Crystal; Symmetry; Functional; Result
Sr2CeOsO6; P21/c; r²SCAN; "field gradient Vzz (Os) 22.7 ×10²¹ V/m²; field gradient's asymmetry (Os) 0.58"
orthorhombic strontium scandium gallium sulfide (Sr2ScGaS5); Cmc21; r²SCAN; "rms displacement along one axis at 0 K (Sr) 0.045 Å; rms displacement along one axis at 0 K (Sc) 0.047 Å; rms displacement along one axis at 0 K (Ga) 0.044 Å; rms displacement along one axis at 0 K (S) 0.052 Å"